DFT results

| crystal | symmetry | system | experimental value | functional | remark | θD^el [K] |
|---|---|---|---|---|---|---|
| CdMg3S3Te | P3m1 | - | - | DFT-PBEsol | - | 244.1 |
| Sc2GaAl3N6 | P3m1 | - | - | DFT (LDA) | - | 924.8 |
| VCo2Sn | Fm-3m | - | - | DFT-PBEsol | - | 393.2 |
| Zn4S2SeTe | P3m1 | - | - | DFT-PBE | - | 278.3 |
| HfZn2Ge | P4/mmm | - | - | DFT-r2SCAN | - | 323.7 |
| BaSrZr2O6 | Amm2 | - | - | DFT-PBEsol | - | 522.3 |
| CdZn2Te3 | P3m1 | - | - | DFT-PBE | - | 192.5 |
| GaVC2 | P6_3mc | - | - | DFT-PBE | - | 498.7 |
| TiSiO4 | I-4 | - | - | PBE+U | - | 298.4 |
| NbTiN2 | P4/mmm | on the lattice of HfTiN2 | - | DFT-r2SCAN | - | 714.3 |
| Ge3Si7 | Imm2 | - | - | PET-OMAD-S (machine-learned potential) | - | 454.3 |
| Ca3SiS | Imma | - | - | DFT-r2SCAN | - | 318.4 |
| body-centered cubic molybdenum | - | - | Debye temperature = 459 K (b.c.c., 0 K) | DFT-PBE | - | 457.2 |
| BaAlSn | P-6m2 | on the lattice of BaAlGe | - | DFT-r2SCAN | - | 297.0 |
| rock-salt CdS | Fm-3m | - | CdS (P63mc): Debye temperature = 215 K (from elastic constants, low-temperature limit, T = 0) | DFT (LDA) | - | 313.7 |
| wurtzite indium(III) phosphide | P6_3mc | - | InP (zincblende, F-43m): Debye temperature = 321 K (0 K) | DFT-r2SCAN | - | 304.2 |
| yttrium monoaluminate | R-3 | - | - | DFT (LDA) | - | 576.4 |
| ScGaAl2N4 | P4mm | - | - | DFT-PBE | - | 882.9 |
| TaSiC2 | R3m | on the lattice of TiSiC2 | - | DFT-r2SCAN | - | 525.9 |
| In4P2AsSb | Amm2 | - | - | DFT-PBE | - | 240.2 |
| Sc4InN5 | R-3m | - | - | DFT-PBEsol | - | 750.7 |
| TiWN | P3m1 | - | - | DFT-PBEsol | - | 512.4 |
| LuScSi2O7 | C2/m | C2 order with 67% unlike pairs | - | SevenNet-0 (machine-learned potential) | - | 531.7 |
| In2AlN3 | I-4m2 | - | - | DFT-PBEsol | - | 467.6 |
| BaCaC2O6 | R-3m | - | - | DFT-PBEsol | - | 335.8 |
| Nb2Cu | P4/mmm | on the lattice of Ga2Cu | - | DFT-PBEsol | - | 288.7 |
| face-centered cubic cobalt metal | - | - | Debye temperature = 410 K (cubic) | DFT-r2SCAN | - | 527.4 |
| YScAlN3 | P3m1 | - | - | DFT-PBE | - | 695.4 |
| InGa3Sb4 | Amm2 | - | - | DFT-r2SCAN | - | 244.7 |
| L12 Pt3Fe | Pm-3m | - | - | DFT-PBEsol | not the ground state | 305.0 |
| VO2 | Fm-3m | - | VO2 (P21/c): Debye temperature = 750 K | vdW-DF-cx+U | - | 742.9 |
| InAlAs2 | P3m1 | - | - | DFT-PBE | - | 288.1 |